Computed values

| Crystal | Space group | Method | G<sub>H</sub> [GPa] | Isotropic Young's modulus in the Voigt–Reuss–Hill (VRH) scheme [GPa] | max. Γ phonon freq. (computed cell) [cm⁻¹] | Energy of mixing ΔE<sub>mix</sub> (reference states: Cd<sub>3</sub>Hg<sub>2</sub>Se<sub>5</sub> and Cd<sub>3</sub>Hg<sub>2</sub>S<sub>5</sub>, both in space group Imm2) [meV per atom] | Poisson's ratio (Hill) | Longitudinal sound velocity v<sub>l</sub> (polycrystalline) [km s⁻¹] |
|---|---|---|---|---|---|---|---|---|
| ordered Cd<sub>0.6</sub>Hg<sub>0.4</sub>Se<sub>0.4</sub>S<sub>0.6</sub> | Imm2 | Stillinger-Weber (force field) | 30.16 | 77.43 | 363.8 | 1.719 | 0.284 | 3.975 |